Calculated properties

According to HSE06, a defect pair of beryllium at the gallium position and oxygen at the arsenic position in ZB gallium arsenide (lowest formation energy configuration for each q) has a relaxation volume ΔV_rel of the 0 charge state of -25.6 Å^3, a slope of the defect formation energy versus biaxial strain in the (001) plane (tensile positive) for charge state 0 of 132 meV/%, a strain derivative of the defect formation energy for uniaxial stress along [110] (tensile strain positive), charge state 0, minimum over defect orientations of 19 meV/% and a highest slope of formation energy vs. tensile strain among defect orientations, uniaxial stress along [110], charge 0 of 111 meV/%.

According to r2SCAN+rVV10, the reaction H* → H(g) (desorption of a radical) at a surface N adatom on InN(0001)-2×2, N adatom structure, H-covered (cell cross-section 1.30 nm² parallel to the surface) (remark: not checked against measurements) has an E_des of 4.76 eV.

At the r2SCAN level, a Zn atom (bonded to 4 O; 3.49 Å from the defect) at an O vacancy holding two H (charge 0; as two H on metals; the missing O was bonded to 1 Ga and 3 Zn; nearest metals Zn at 1.6 Å, Ga at 2.0 Å, Zn at 2.2 Å, Zn at 2.3 Å and Ga at 3.3 Å) in amorphous Ga-Zn-O with Ga:Zn = 1:5 (remark: not checked against measurements; a learned potential made the glass; with the core hole its sign may differ) shows a Zn 1s binding energy shift without final-state effects, relative to the Zn average in the defect-free film of 0.05 eV and a ΔEB(Zn 1s, initial state) with respect to the same site in the defect-free cell of -0.12 eV.

According to rev-vdW-DF2, a layer of adsorbed OH on aluminum-terminated Ni₂Al₃ (101̄1) (1.21 nm² of surface per periodic cell) has a WF at 9.9 per nm² of 3.56 eV and a Δq_Bader per adsorbate (mean, negative for electron gain) at 9.9 nm⁻² of -0.89 e.

According to DD-PBE0 on HSE06 geometries, a defect pair of calcium at the yttrium position and fluorine at the oxygen position in cubic yttrium oxide (Ia3̄, No. 206) (charge +1, spin 1/2, on the Y site with 6 O at a mean 2.28 Å, about C1 symmetry, nucleus: Ca with 5 O at 2.28 to 2.48 Å and 1 F at 2.43 Å, part of the defect, 2.48 Å from the atom with the most spin) has a calcium-43 NQCC of -4.75 MHz and a spin density integrated over the atom's Voronoi cell of -0.001 electrons.

At the RPBE//r2SCAN+rVV10 level, a neutral N atom on Si's site in clean Si(001)-2x1 with its in-plane lattice constant changed by +3.0% (cell cross-section 2.51 nm² parallel to the surface) (remark: r2SCAN+rVV10 missed its lab check; a bare dimer is flat rather than buckled in some state; includes a rearrangement of the surface; on this stretched face a flat dimer may be lower; the dopant has lost some of that site's bonds) shows a segregation energy to the 2nd atomic layer from the 9th (negative = energetically favored) of -1.33 eV.

At the optB88-vdW//rev-vdW-DF2 level, the cyclo[C(CH₃)CH₂CH₂CH₂CH]* → cyclo[C(CH₃)CH₂CH₂CHCH]* + H* step on ZrSi₂(021) (Si termination, axes c < a < b) (remark: the same calculation in rev-vdW-DF2 missed its lab check) shows a forward activation barrier from the adsorbed reactant of 0.98 eV and a transition-state energy relative to the gas-phase reactant of -0.09 eV.

According to RPBE//rev-vdW-DF2, the reaction Al(C2H5)2(acac)* → Al(C2H5)2* + acac* on Al/Cu-terminated θ-CuAl2(101) (acac: acetylacetonate) (remark: the barrier may be far too high, as the path may not begin at the reactant's lowest pose; DFT didn't follow the whole path; the reactant is unbound in this method, so this means little) has a forward activation barrier from the adsorbed reactant of 0.49 eV.

According to RPBE//r2SCAN+rVV10, the reaction AsH3(g) + Cl* → AsH2* + HCl(g) (exchange with a surface group; the molecule's H atom bonds to the surface group's Cl atom, and the rest of the molecule stays on the surface) at a surface Ga atom on otherwise pristine mixed-dimer GaP(001)(2×4) (hydrogen attached to an adjacent phosphorus atom, in-plane cell area 2.36 nm²) (remark: not checked against measurements) has a ΔE from infinitely separated reactants to infinitely separated products of 0.54 eV, a ΔE_rxn from separated reactants to products still adsorbed on the surface of 0.51 eV and a gaseous product desorption energy of 0.03 eV.

At the rev-vdW-DF2//r2SCAN+rVV10 level, the ligand transfer O* + SOBr2 → O-SOBr* + Br*, which hands Br to a top Si atom (originally bonded to 4 O) on amorphous SiO₂ containing 1.4 free OH per nm² (simulation cell with a 1.45 nm² cross-section parallel to the surface) (remark: not checked against measurements; a lower path may exist; one patch of a glass that a learned potential made; the barrier may be largely the molecule's release from another site; the site is in a strained three-membered ring; the surface is metastable, as it has a lower form) shows an activation barrier relative to the adsorbed state of 1.66 eV, a transition-state energy relative to the separated reactants of 0.96 eV, an activation energy of the reverse reaction of 1.66 eV and an overall activation barrier (maximum energy increase from any state to a subsequent one) of 1.66 eV.

According to DD-PBE0 + transition-state theory with r2SCAN prefactors, amorphous gallium zinc oxide (Ga:Zn = 1:1 in atomic ratio) with interstitial hydrogen (162-atom supercell, sample 4) (remark: a learned potential made the glass; the activation energy is too high, to judge by measurements) has an activation energy of the defect diffusion coefficient, charge +1, 100–400 °C of 1.15 eV.

At the r2SCAN level, Sn on Ge's site next to interstitial F in zinc-blende SiGe (F-43m) (an ordered alloy, charge +1, C1 but nearly Cs symmetry, local vibrational mode: the 2nd highest of 5 found about its light atoms, mostly of atoms other than the defect's F) (remark: the defect has a further local mode, which wasn't calculated) shows a ²⁸Si→³⁰Si isotope shift of the harmonic frequency for one Si atom 1.68 Å from the defect's F of -4.6 cm-1.

According to r2SCAN, an O atom (bonded to 2 In and 2 Zn; 3.58 Å from the defect) at an O vacancy with one H 2.1 Å away (charge -1; as H on metal; the missing O was bonded to 1 In and 3 Zn; the metals nearest to the vacant site are Zn at 1.6 Å, Zn at 1.9 Å, In at 2.0 Å, Zn at 2.7 Å and Zn at 3.3 Å) in amorphous multicomponent oxide with In, Ga and Zn cations in a mole ratio of 3:1:1 (remark: such values missed their lab check; a learned potential made the glass; it may ionize in a larger cell; metals trap two of the electrons, and in HSE06 such forms are almost never as stable as charge +1; the sign means little, as η is near 1) has a ¹⁷O quadrupole coupling C_Q (eQV_zz/h) of -1.41 MHz and an asymmetry ηQ of the quadrupole coupling tensor of 0.95.

According to r2SCAN+rVV10, N₂O/GaN(0001) with OH and H₂O on the top-layer Ga atoms in a 3:1 ratio (undissociated, 0.95 molecules/nm²) (remark: not checked against measurements; the slab has an unscreened polarization field; the surface is metastable, as it has a lower form) has an E_slab+ads − E_slab − E_ads,free of -0.28 eV.

According to r2SCAN on r2SCAN+rVV10 geometries, a C atom (bonded to H, 2 C and Ru; one of 10 alike) of intact adsorbed RuCp2 on bare amorphous Al2O3 (coverage 0.90 per nm²) (remark: one small patch, and a learned potential made the glass; a bond of the surface opens) has a net Bader charge of the carbon atom in the ground state of -0.07 e, an atoms-in-molecules (AIM) charge on C with the core vacancy present and its charge counted of -1.21 e, a number of electrons gained by the adsorbate on core-hole formation from Bader analysis, which overestimates the charge transfer of 0.10 and a range of initial-state C 1s core-level shifts among like atoms (max − min) of 0.47 eV.

At the RPBE level, a pristine Si-O bond near the interface of nitrided SiO₂ on the Si(001) substrate (0.9 Å into the amorphous SiO2 from interface 1, total charge 0, reaction: among the atoms of Si-O + HF, a step that breaks F-H and forms Si-F and O-H) (remark: one path at one site in one model; a more direct path may be much lower; not checked against measurements) shows a transition-state energy relative to the isolated neutral site and gas-phase HF of 1.86 eV.

At the r2SCAN on r2SCAN+rVV10 geometries level, a Cl atom (bonded to Ge; accepting an H bond from O; one of 3 alike) of intact adsorbed GeCl4 on HfO₂(1̄11) (monoclinic, hydroxylated, 2.3 terminal OH nm⁻² + 2.3 bridging OH nm⁻²) (coverage = 0.76/nm2) (remark: at best metastable, as a reacted form is lower) shows a net Bader charge of the chlorine atom in the ground state of -0.60 e, an atoms-in-molecules (AIM) charge on Cl with the core vacancy present and its charge counted of 0.06 e, a number of electrons gained by the adsorbate on core-hole formation from Bader analysis, which overestimates the charge transfer of 0.20 and a range of initial-state Cl 2p3/2 core-level shifts among like atoms (max − min) of 0.41 eV.

At the r2SCAN level, a Si dangling bond (backed by three O) with added OH near the interface of SiO2 on Si0.5Ge0.5(001) strained to Si (within non-crystalline SiO₂, 3.2 Å from interface no. 2) (remark: one site in one model; the site was built around H, so may be tight; a lower structure may be missing; not checked against measurements) shows a passivation energy relative to molecular O₂ and H₂, EF at Si₀.₅Ge₀.₅ mid-gap, negative when exothermic of -5.45 eV and a passivation energy ΔE_pass with H₂O as precursor and 1/2 H₂ as by-product (negative = exothermic), EF at midgap of Si₀.₅Ge₀.₅ of -2.97 eV.

At the HSE06 level, gadolinium at the germanium position in rutile germanium dioxide shows a Gd–O nearest-neighbour bond length for charge +1 of 2.05 angstrom, an off-centre displacement of the Gd atom at charge +1 of 0.45 angstrom, a Gd–O nearest-neighbour bond length for charge 0 of 2.06 angstrom, an off-centre displacement of the Gd atom at charge 0 of 0.39 angstrom, a Gd–O nearest-neighbour bond length for charge -1 of 2.10 angstrom and an off-centre displacement of the Gd atom at charge -1 of 0.31 angstrom.

According to r2SCAN ΔSCF on r2SCAN+rVV10 geometries, a surface Ti atom (bonded to 5 O, and to Cl of the adsorbate; 0.8 Å below the adsorbate-free surface's top heavy atom; one of 2 alike) beside reacted SiHCl3 (split into Cl2HSi (on O and Ti) and Cl (on Ti)) on clean (101) face of TiO₂ in the anatase structure (coverage = 0.86/nm2) (remark: its lab check passed, but had no case like this; other products may be lower; less sure for a transition metal in a compound) has a XPS chemical shift of Ti 2p3/2 from the substrate component of -0.16 eV, a Ti 2p3/2 initial-state shift vs. the substrate line of -0.35 eV and a final-state relaxation term in BE(Ti 2p3/2) − BE(substrate Ti 2p3/2) of 0.19 eV.

At the HSE06 level, Hf on Al's site next to Sc on Al's site in wurtzite AlN (P63mc) (in its lowest form at each charge) (remark: not checked against measurements) shows a change in defect formation energy at -1.5% volumetric strain under hydrostatic deformation, charge state -1, Fermi level at the VBM of 339 meV, a change in defect formation energy at +1.5% volumetric strain under hydrostatic deformation, charge state -1, Fermi level at the VBM of -333 meV, a formation energy at -2% (001) biaxial strain relative to the unstrained crystal, charge state -1, Fermi level at the valence band maximum of 1130 meV, a formation energy at +2% (001) biaxial strain relative to the unstrained crystal, charge state -1, Fermi level at the valence band maximum of -1155 meV, a formation energy at -1% strain under [100] uniaxial stress relative to the unstrained crystal, charge state -1, energetically most favourable orientation, Fermi level at the valence band maximum of 204 meV and a formation energy at +1% strain under [100] uniaxial stress relative to the unstrained crystal, charge state -1, energetically most favourable orientation, Fermi level at the valence band maximum of -214 meV.

At the r2SCAN+rVV10 level, a P atom (bonded to 3 Cl, and to Rh of the surface) of intact adsorbed PCl3 on bare Rh(111) slab (coverage = 1.01/nm2) (remark: at best metastable, as a reacted form is lower) shows a length of the shortest phosphorus–chlorine bond of 2.05 angstrom, a longest P–Cl bond length of 2.16 angstrom, an adsorbate–surface P–Rh bond length of 2.10 angstrom and a height h above the top non-H atom of the adsorbate-free slab of 2.2 angstrom.

According to LAK on r2SCAN geometries, an O atom (bonded to 3 Ga; 3.02 Å from the defect) at interstitial H (charge -1; as a hydroxyl; nearest metals Ga at 2.3 Å, Zn at 2.6 Å, Ga at 2.6 Å, In at 2.8 Å and Zn at 2.9 Å) in amorphous multicomponent oxide with In, Ga and Zn cations in a mole ratio of 1:4:1 (remark: such values missed their lab check; a learned potential made the glass; metals trap two of the electrons, and in HSE06 such forms are almost never as stable as charge +1; includes a lasting rearrangement of the glass) has a ¹⁷O quadrupole coupling C_Q (eQV_zz/h) of 5.35 MHz.

According to HSE06 band edges on the r2SCAN+rVV10 line-up, a slab of Pca2_1 Hf₀.₅Zr₀.₅O₂(001) in contact on both sides with the Si face of short-circuited CoSi₂(001) electrodes (8 cation planes thick, ordered alloy, fluorite-type CoSi2 strained to fit the film, abrupt single-domain model, polarization counted from cubic fluorite, with 1/2 O removed and 1/2 F added for each outermost cation at its top interface, polarized away from the top interface) (remark: this method missed its lab check; the electrode is strained by up to 5.1%) has an electron barrier Φe at the interface with negative bound polarization charge of 1.61 eV, an electron SBH at the interface on the head side of the polarization vector of 1.93 eV, a Φp (P pointing away from the interface) of 4.15 eV and a hole SBH at the interface on the head side of the polarization vector of 3.83 eV.